Compound; Space group; Case; Functional; Closest palladium–antimony distance, charge state 0 [Å]; Displacement of Pd from the lattice site in charge state 0 [Å]; Closest palladium–antimony distance, charge state -1 [Å]; Displacement of Pd from the lattice site in charge state -1 [Å]; Closest palladium–antimony distance, charge state -2 [Å]; Displacement of Pd from the lattice site in charge state -2 [Å]
GaAlSb2; P-4m2; Pd on Ga's site, an ordered alloy; HSE06; 2.59; 0.11; 2.58; 0.03; 2.59; 0.04